Calculated properties

| formula | symmetry | system | theory | result |
|---|---|---|---|---|
| VNbS4 | Cmmm, No. 65 | (010) facet, 12.4 Å thick film | PBEsol | avg. NN distance rNN 2.300 Å; separation of the film's two opposite outermost atomic planes 11.89 Å; shortest interatomic distance 2.186 Å |
| TiVO4 | I-4m2, No. 119 | (100) facet, 3.8 Å thick film | PBE | avg. NN distance rNN 1.814 Å; separation of the film's two opposite outermost atomic planes 2.253 Å; shortest interatomic distance 1.716 Å |
| YSc2N3 | P-3m1, No. 164 | (10-10) facet, 11.4 Å thick film | PBE | avg. NN distance rNN 2.150 Å; separation of the film's two opposite outermost atomic planes 9.872 Å; shortest interatomic distance 1.994 Å |
| WMo4 | Fmmm | (010) surface, 8.9 Å film | PBEsol | avg. NN distance rNN 2.650 Å; separation of the film's two opposite outermost atomic planes 6.534 Å; shortest interatomic distance 2.641 Å |
| Co3Pd | Imm2, No. 44 | (100) facet, 6.4 Å thick film | PBEsol | avg. NN distance rNN 2.387 Å; separation of the film's two opposite outermost atomic planes 5.453 Å; shortest interatomic distance 2.328 Å |
| Ag | - | (110) facet, 7.2 Å thick film | PBEsol | avg. NN distance rNN 2.802 Å; separation of the film's two opposite outermost atomic planes 5.593 Å; shortest interatomic distance 2.796 Å |
| AgCuF4 | P21/c | (001) surface, 8.0 Å film | LDA | avg. NN distance rNN 1.871 Å; separation of the film's two opposite outermost atomic planes 6.805 Å; shortest interatomic distance 1.816 Å |
| TiPtSe2Te2 | P3m1, No. 156 | nanosheet, 2 ML | PBE+D3(BJ) | avg. NN distance rNN 2.612 Å; distance between the outermost atomic planes 19.79 Å; average spacing between neighboring layers 11.17 Å |
| CoFe | P-6m2 | (11-20) surface, 7.5 Å film | PBE | avg. NN distance rNN 2.412 Å; separation of the film's two opposite outermost atomic planes 6.472 Å; shortest interatomic distance 2.375 Å |
| WN | P63mc, No. 186 | (10-10) facet, 10.0 Å thick film | PBEsol | avg. NN distance rNN 1.981 Å; separation of the film's two opposite outermost atomic planes 8.676 Å; shortest interatomic distance 1.948 Å |
| Hf2CoAuSn2 | R3m, No. 160 | (11-20) facet, 6.6 Å thick film | PBEsol | avg. NN distance rNN 2.548 Å; separation of the film's two opposite outermost atomic planes 5.037 Å; shortest interatomic distance 2.419 Å |
| MgAu | - | (110) surface slab, thickness ~9 Å, Y replacing the outermost Mg atoms | PBEsol | avg. NN distance rNN 2.840 Å; distance between the outermost atomic planes 7.763 Å; distance from a substituted site to the nearest host atom in the film 2.878 Å |
| HfCoNiSi2 | I-4m2, No. 119 | (100) facet, 3.7 Å thick film | r2SCAN | avg. NN distance rNN 2.230 Å; separation of the film's two opposite outermost atomic planes 3.110 Å; shortest interatomic distance 2.177 Å |
| InAs | Pa-3, No. 205 | (001) facet, 11.3 Å thick film | r2SCAN | avg. NN distance rNN 2.600 Å; separation of the film's two opposite outermost atomic planes 9.720 Å; shortest interatomic distance 2.566 Å |
| CuAl3 | C2/m, No. 12 | (010) facet, 5.6 Å thick film | PBEsol | avg. NN distance rNN 2.580 Å; separation of the film's two opposite outermost atomic planes 4.267 Å; shortest interatomic distance 2.516 Å |
| TaWSi4 | Cmmm, No. 65 | (010) facet, 4.0 Å thick film | PBEsol | avg. NN distance rNN 2.500 Å; separation of the film's two opposite outermost atomic planes 2.455 Å; shortest interatomic distance 2.455 Å |
| scheelite-type HfGeO4 | - | (001) facet, 10.4 Å thick film | PBEsol | avg. NN distance rNN 1.832 Å; separation of the film's two opposite outermost atomic planes 9.618 Å; shortest interatomic distance 1.778 Å |
| In4GaSb5 | Cm, No. 8 | (010) facet, 4.6 Å thick film | PBE | avg. NN distance rNN 2.763 Å; separation of the film's two opposite outermost atomic planes 3.176 Å; shortest interatomic distance 2.645 Å |
| Si3C2Ge | I-4m2, No. 119 | (100) facet, 8.1 Å thick film | PBEsol | avg. NN distance rNN 1.955 Å; separation of the film's two opposite outermost atomic planes 8.108 Å; shortest interatomic distance 1.811 Å |
| Ir4Pd | C2/m, No. 12 | (100) facet, 7.9 Å thick film | PBE | avg. NN distance rNN 2.623 Å; separation of the film's two opposite outermost atomic planes 6.812 Å; shortest interatomic distance 2.566 Å |
| Ti2SiGe | C2/m, No. 12 | (010) facet, 3.6 Å thick film | PBEsol | avg. NN distance rNN 2.565 Å; separation of the film's two opposite outermost atomic planes 2.486 Å; shortest interatomic distance 2.521 Å |
| NbVCO | R3m, No. 160 | (11-20) facet, 6.1 Å thick film | r2SCAN | avg. NN distance rNN 1.981 Å; separation of the film's two opposite outermost atomic planes 4.890 Å; shortest interatomic distance 1.918 Å |
| RbAuBr3 | C2/m, No. 12 | (010) facet, 11.2 Å thick film | PBE | avg. NN distance rNN 2.684 Å; separation of the film's two opposite outermost atomic planes 10.98 Å; shortest interatomic distance 2.448 Å |
| Al2Cd | I4/mmm | (100) surface, 10.6 Å film | PBE | avg. NN distance rNN 2.840 Å; separation of the film's two opposite outermost atomic planes 9.231 Å; shortest interatomic distance 2.746 Å |
| MoSeTe | R3m, No. 160 | nanosheet, 1-layer slab | PBE+D3(BJ) | avg. NN distance rNN 2.600 Å; distance between the outermost atomic planes 3.498 Å; cell parameter a 3.392 Å |
| Nb2CN | C2/m, No. 12 | (100) facet, 20.0 Å thick film | PBE | avg. NN distance rNN 2.170 Å; separation of the film's two opposite outermost atomic planes 18.08 Å; shortest interatomic distance 2.034 Å |
| MgAgAs-type YAuPb | - | (110) facet, 4.8 Å thick film | PBEsol | avg. NN distance rNN 2.813 Å; separation of the film's two opposite outermost atomic planes 2.691 Å; shortest interatomic distance 2.733 Å |
| HfTiO4 | Pmn21, No. 31 | (100) facet, 5.8 Å thick film | PBEsol | avg. NN distance rNN 1.836 Å; separation of the film's two opposite outermost atomic planes 5.121 Å; shortest interatomic distance 1.803 Å |
| Te | - | (0001) surface slab, thickness ~12 Å, Se replacing the outermost Te atoms | PBEsol | avg. NN distance rNN 2.937 Å; distance between the outermost atomic planes 9.070 Å; distance from a substituted site to the nearest host atom in the film 2.878 Å |
| TiPtSi | Pnma, No. 62 | (001) facet, 14.7 Å thick film | PBEsol | avg. NN distance rNN 2.464 Å; separation of the film's two opposite outermost atomic planes 13.19 Å; shortest interatomic distance 2.367 Å |
| CoPtNiAl3 | Amm2, No. 38 | (010) facet, 4.1 Å thick film | PBEsol | avg. NN distance rNN 2.491 Å; separation of the film's two opposite outermost atomic planes 2.285 Å; shortest interatomic distance 2.440 Å |
| Pb2ZrTiO6 | Amm2, No. 38 | (010) facet, 4.0 Å thick film | PBEsol | avg. NN distance rNN 1.979 Å; separation of the film's two opposite outermost atomic planes 3.622 Å; shortest interatomic distance 1.773 Å |